DFT results

In3GaAl2Sb6 in C222 / DFT (r2SCAN) / electron effective mass m*: 0.04 m_e
BeHgSe4Sn in I-4 / DFT-PBEsol / electron effective mass m*: 0.09 m_e
Cs2Mg2KTlTe4 in Cm, +3% shear strain between [100] and [010] / hybrid DFT (HSE06) / electron effective mass m*: 0.42 m_e
indium oxide in Cmc2_1, +1.5% biaxial strain in the (001) plane / r2SCAN+rVV10 / electron effective mass m*: 0.28 m_e [measured: unstrained In2O3 (cubic, Ia-3): electron mass 0.3 m_e]
BeSe2Zn in Pmc2_1 / DFT (r2SCAN) / electron effective mass m*: 0.19 m_e
AgAlCd2Se4 in P1, P1 order with 58% unlike pairs / DFT (r2SCAN) / electron effective mass m*: 0.12 m_e
BePb3S4 in I-42m / GLLB-SC / electron effective mass m*: 0.94 m_e
Ba3La3LuO9 in R3 / SCAN+rVV10 / electron effective mass m*: 0.54 m_e